DFT results

Task: estimate the r²SCAN result for Al3InPSb3 (space group Pm, #6).
Answer: volume per atom 28.4 Å3/atom